Simulation summary

When the band of the Si-H stretch of SiH bonded to two Ge and Si (one mode per cell) at the reacting site after the step Si-H* + Hf(NMe2)4 → Si-Hf(NMe2)3* + HNMe2 on Si0.5Ge0.5(100)-(2×1), with one H on each dimer atom (1.2 nm² cell) is calculated with DFT-PBEsol (remark: one random arrangement of the alloy; the product may have lower forms), the average length of the stretching bonds is 1.510 Å.
When polar orthorhombic (Pca21) HfO2 with 6.25% Ce on the cation sites, the dopants filling adjacent cation planes in turn, normal to the b axis (Hf30Ce2O64 cell at its equilibrium lattice parameters) is calculated with r2SCAN+rVV10 (remark: not checked against measurements), the average high-frequency dielectric constant ε∞ is 4.88.
We ran transition-state theory on rev-vdW-DF2//r2SCAN+rVV10 on the reaction H* + H* → H2(g) (recombinative desorption; both atoms leave one Ge atom) with both atoms from the first of two neighbouring top atoms that aren't dimerised (GeH-H and GeH-H) on Si(001)-(2×1):H (periodic surface cell, 2.36 nm²) (remark: r2SCAN+rVV10 missed its lab check on barriers) and found that its common logarithm of the reaction rate constant over the barrier (s⁻¹) at T = 400 °C is 2.7, its common logarithm of the reaction rate constant over the barrier (s⁻¹) at T = 600 °C is 5.2, its common logarithm of the reaction rate constant over the barrier (s⁻¹) at T = 800 °C is 6.8 and its common logarithm of the reaction rate constant over the barrier (s⁻¹) at T = 1000 °C is 7.9.
We ran DFT (LDA) on hexagonal wurtzite AlN containing yttrium on 25% of cation sites, arranged as whole columns along [0001] (mechanically free, Al36Y12N48 cell, homogeneous polarity inversion along the layered hexagonal pathway) (remark: the same calculation in r2SCAN+rVV10 missed its lab check; real films switch at far lower fields) and found that its Ec,int from the path's maximum slope, forward direction is 28.3 MV/cm and its theoretical intrinsic coercivity from the steepest slope of the polarization-reversal path, backward is 28.3 MV/cm.
When an isolated neutral Se–Zr atom pair (lowest-lying state found, central collision (b = 0), energy in the centre-of-mass frame) is calculated with scalar-relativistic CCSD(T) (remark: not checked against measurements), the distance of closest approach at 3000 eV is 0.4447 Å.
When the aqueous Si(NH2)3-OSiH3 + HF reaction (Si–O cleavage, silicon oxynitride cluster model) (with 3 extra explicit water molecules and 1 M etchant, via an associative route) is calculated with DLPNO-CCSD(T)/CBS//B3LYP-D4 plus ωB97M-V/SMD solvation (remark: this method missed its lab check), the Gibbs free energy of association of the separated reactants into the reactant complex at 25 °C is 11.1 kJ mol⁻¹, the G(TS1) − G(separated reactants) for Si–O bond formation with H transfer at 25 °C is 38.5 kJ mol⁻¹, the Gibbs free energy of the first intermediate (adduct) relative to the separated reactants at 25 °C is -4.8 kJ mol⁻¹, the Gibbs energy ΔG at 25 °C of transition state 2 (2 hydrogen transfers) referenced to infinitely separated reactants is 1.9 kJ mol⁻¹, the relative Gibbs energy of the adduct INT2 (25 °C, separated reactants as zero) is -55.5 kJ mol⁻¹ and the G(TS3, Si-F forming) − G(separated reactants) at 25 °C is -6.4 kJ mol⁻¹.
We ran RPBE on rescaled r2SCAN geometries on an unsupported 0.21-nm-thick nanosheet with (100) faces, made of Cu3Al in Pmmn (axis convention: a shorter than b, atomic layers: 1, temperature: 300 K, transport direction: [010]) (remark: not checked against measurements) and found that its ballistic conductance per unit width is 3.30 G₀/nm, its G_ballistic/A is 1.19 ×10¹⁵ S/m², its ballistic conductance per unit area relative to bulk is 1.25 and its conductivity ratio σ/σ_bulk assuming equal, constant relaxation times is 1.19.
When a C atom (in C7H9Ru; bonded to 3 H and C) of the adsorbed product of the step O-H* + Ru(EtCp)(dmpd) → O-Ru(EtCp)* + Hdmpd (dmpd = 2,4-dimethylpentadienyl) on α-cristobalite SiO2(101) with 4.9 single silanols per nm² (coverage 0.61 per nm²) is calculated with HSE06 ΔSCF on r2SCAN+rVV10 geometries (remark: its lab check passed, but had no case like this; the product may have lower forms), the C 1s core-level binding energy (CLBE, from the surface's pre-adsorption vacuum level, aligned to one measured peak) is 290.19 eV.
We ran RPBE//rev-vdW-DF2 on cyclo[CH(SiCl)CHCHCHCH] adsorbed on Si/Ti-terminated C54-TiSi2(131) (axes a < b < c) (remark: the same calculation in rev-vdW-DF2 missed its lab check; some starts fell apart, so it may be short-lived) and found that its formation energy referenced to gas-phase HCl, SiH4, CH4 and H2 is 5.42 eV.
We ran B2GP-PLYP-D3(BJ)//ωB97X-D3(BJ) on gaseous P(SiH3)3 (name: tris(silyl)phosphine) (remark: not checked against measurements) and found that its vertical ionization energy is 9.38 eV and its adiabatic IP is 8.14 eV.
We ran hybrid DFT (HSE06) on C on N's site next to a vacancy of N in wurtzite AlN in P63mc (in its lowest form at each charge) (remark: not checked against measurements) and found that its ΔEf (q = +1, EF = E_VBM) at a hydrostatic volume change ΔV/V0 = -1.5% is 118 meV, its ΔEf (q = +1, EF = E_VBM) at a hydrostatic volume change ΔV/V0 = +1.5% is -129 meV, its ΔE_form (-2% biaxial strain, (001) plane, q = +1, EF at VBM) is 164 meV, its ΔE_form (+2% biaxial strain, (001) plane, q = +1, EF at VBM) is -254 meV, its change in defect formation energy at -1% strain under uniaxial stress along [100] for charge state +1, most favorable orientation, Fermi level at the VBM is 20 meV and its change in defect formation energy at +1% strain under uniaxial stress along [100] for charge state +1, most favorable orientation, Fermi level at the VBM is -44 meV.
When the reaction N-SiH2I* + NH2 → N-SiHI* + NH3 (hydrogen abstraction by a radical; following N-H* + SiH2I2 → N-SiH2I* + HI; the grafted Si is bonded to one NH of the surface) on (0001) face of β-Si3N4 bearing 6.0 NH2 and 6.0 NH per 100 Å² (slab area 1.50 nm² per cell) is calculated with r2SCAN+rVV10, the highest occupied level of the slab relative to the vacuum level after the reaction and removal of any gaseous product is -4.85 eV, the vacuum-aligned lowest empty level of the slab after reaction and purge of any gaseous product is -3.00 eV and the outward dipole of the supercell after the reaction and removal of any gaseous by-product, minus that of the pre-reaction surface is -0.04 e Å.
We ran CCSD(T)//ωB97X-D3(BJ) on gaseous ZnEtI (name: ethyliodozinc) (remark: not checked against measurements) and found that its adiabatic IP is 9.17 eV and its EA_adiab is 0.40 eV.
When the gas-phase reaction SiCl3(CH2CH2CH3) + SiH(OSiH3)3 → Si(OSiH3)3(SiCl2(CH2CH2CH3)) + HCl (second reactant: a molecular model of a hydride; surface modeled: silica) is calculated with ωB97X-D3(BJ), the entropy of the singlet transition state relative to the separated reactants at 298 K and 1 bar is -200.4 J/(mol K) and the ZPE contribution to ΔH‡ relative to the separated reactants on the singlet surface is -1.9 kJ mol⁻¹.
We ran RPBE//rev-vdW-DF2 on dissociation of adsorbed SiH3I into adsorbed SiH3 and an adsorbed I atom on Si-terminated PtSi(011) (axes b < a < c) (remark: the reactant is unbound in this method, so this means little) and found that its forward barrier Ea,fwd, referenced to the adsorbed reactant is 0.26 eV.
We ran DFT (r2SCAN) on an O atom (bonded to 4 In at 2.13 to 2.25 Å) in amorphous oxide with a metal composition of In:Ga:Zn = 2:1:3 (no defects, quench #1) (remark: such values missed their lab check; a learned potential made the glass) and found that its ¹⁷O QCC (C_Q) is -1.60 MHz and its asymmetry parameter η of the electric field gradient tensor is 0.87.
We ran DFT (r2SCAN) on a free-standing [111] NW (diameter 0.81 nm) of RhAl in Pm-3m (20 atoms/cell, cell formula Al10Rh10) and found that its N(EF) is 0.286 states/(eV atom).
We ran harmonic transition-state theory on rev-vdW-DF2 on the reaction CCH2CHC* → CCHCHC* + H* on Ru(0001) (remark: this method missed its lab check on barriers) and found that its decadic logarithm of the forward rate coefficient in s⁻¹ at 200 °C is 10.3, its decadic logarithm of the forward rate coefficient in s⁻¹ at 300 °C is 10.8, its decadic logarithm of the forward rate coefficient in s⁻¹ at 400 °C is 11.1 and its log10 of the reverse rate constant in s⁻¹ at 300 °C, per site at unit coverages is 6.0.
We ran PBEsol ΔSCF on r2SCAN+rVV10 geometries on a Sn atom (bonded to 4 O) of gaseous bis(acetylacetonato)tin (Sn(acac)2) (gas phase, single molecule) (remark: its calibration, in a metal, may not carry over) and found that its tin 3d5/2 ionisation energy referred to the vacuum level and calibrated against one measured line is 491.78 eV.
When initially bare TiN(100), after replacing 8.4 N per nm² by 2 O each (0.71 nm² cell) is calculated with r2SCAN+rVV10 (remark: a rebuilt layer, which a real surface needn't reach), the number of severed backbonds in the slab cell is 6.
When the gas-phase reaction Ta(NEt)Me3 → Ta(NEt)Me2 + Me is calculated with ωB97M(2)//PBE0-D3(BJ), the enthalpy of bond dissociation at 298 K is 342.9 kJ mol⁻¹.
We ran harmonic transition-state theory on optB88-vdW//rev-vdW-DF2 on the reaction SiCl2I2* → SiCl2I* + I* on Ni/Si-terminated NiSi(111) (remark: the same calculation in rev-vdW-DF2 missed its lab check on barriers) and found that its decadic logarithm of the forward rate coefficient in s⁻¹ at 200 °C is 11.9, its decadic logarithm of the forward rate coefficient in s⁻¹ at 300 °C is 12.1, its decadic logarithm of the forward rate coefficient in s⁻¹ at 400 °C is 12.2, its log10 of the reverse rate constant in s⁻¹ at 300 °C, per site at unit coverages is -3.1 and its log₁₀ of the surface reaction probability per collision from the gas phase at 300 °C is 0.0.
We ran a collision-limit estimate on PBE0-D3(BJ) on the gas-phase reaction PHMe2 → PMe2 + H (remark: not checked against measurements) and found that its log10 k∞ (s⁻¹), upper bound, 200 °C is -18.7, its log10 k∞ (s⁻¹), upper bound, 300 °C is -12.5 and its log10 k∞ (s⁻¹), upper bound, 400 °C is -8.2.
We ran r2SCAN+rVV10 on Ba-substituted polar orthorhombic HfO2 with Ba on 6.25% of cation sites and 3.12% of the O sites vacant to compensate it (σ = 0, Hf30Ba2O62 SQS (one configuration), homogeneous P reversal through Pbcm, O anions traversing the metal planes) (remark: this method missed its lab check; real films switch at far lower fields) and found that its Ec,int from the path's maximum slope, forward direction is 17.7 MV/cm and its theoretical intrinsic coercivity from the steepest slope of the polarization-reversal path, backward is 17.8 MV/cm.
When gaseous AsOCl2⁻ (singlet, anion of: dichlorooxoarsenic) is calculated with ωB97X-D3(BJ), the Hirshfeld charge q(As) is 0.22 e, the Hirshfeld charge q(O) is -0.50 e and the q_Hirshfeld per Cl atom is -0.36 e.
When a freestanding (-111)-oriented monoclinic HfO2 (P21/c) thin film with a thickness of 6 cation layers (bare, doped with 1 N for O and 1 F for O per 44 Å² cell, dopants in the second cation layer) is calculated with r2SCAN+rVV10 (remark: not checked against measurements), the solution energy (taking up HF and NH3 and giving off H2O) is 1.661 eV per N and the change in the vacuum level difference across the slab relative to the undoped slab (surface closer to the dopants minus surface farther away) is 0.09 eV.
We ran rev-vdW-DF2 on adsorption of NH3 on Ta-terminated θ-TaN(0001) (bare) (adsorbed without dissociation, 1.12/nm²) (remark: the same calculation in r2SCAN+rVV10 missed its lab check; the surface is metastable, as it has a lower form) and found that its adsorption energy, defined as E(adsorbate/surface) − E(surface) − E(free adsorbate) is -1.23 eV.
When heavily silicon-doped InP (F-43m, 1.2×10²¹ dopant atoms/cm³ on 6.25% of the indium sites) (periodic dopant array, charge state q = 0, cell fixed to the undoped r2SCAN+rVV10 lattice, no SOC) is calculated with TASK on r2SCAN geometries (remark: the same calculation in HSE06 missed its lab check), the calculated band gap change of the undoped host at the same electron concentration in a jellium background is -0.042 eV.
We ran HSE06 on r2SCAN+rVV10 geometries on Pca2₁ HfO2 with 18.8% Sn on the cation sites (zero stress, single Hf26Sn6O64 SQS, homogeneous polarization switching via the tetragonal phase) (remark: not checked against measurements; the tetragonal structure is distorted) and found that its barrier height for polarization switching is 59.4 meV per formula unit.
When an isolated neutral P–Mo atom pair (spin treatment: unrestricted, state: lowest found) is calculated with scalar-relativistic r2SCAN, the ⟨S²⟩(R = 1.1 Å) is 0.77, the ⟨S²⟩(R = 1.2 Å) is 0.77, the ⟨S²⟩(R = 1.3 Å) is 3.76, the ⟨S²⟩(R = 1.4 Å) is 3.77, the ⟨S²⟩(R = 1.5 Å) is 3.77 and the ⟨S²⟩(R = 1.6 Å) is 3.78.
When the gas-phase dissociative electron attachment e⁻ + AlEtCl2 → AlCl2⁻ + C2H5 is calculated with PBE0-D3(BJ)//ωB97X-D3(BJ) (remark: not checked against measurements), the thermochemical onset at 0 K is 0.95 eV.
We ran LAK on r2SCAN geometries on an O atom (bonded to 1 In, 1 Ga and 1 Zn; 3.59 Å from the defect) at interstitial H (charge +1; as a hydroxyl; nearest metals Ga at 2.3 Å, Zn at 2.5 Å, Zn at 2.7 Å, In at 2.8 Å and In at 3.5 Å) in a-InGaZnO4 cooled at a rate of 270 × 10¹² K/s (remark: such values missed their lab check; a learned potential made the glass; includes a lasting rearrangement of the glass) and found that its ¹⁷O QCC (C_Q) is 3.80 MHz.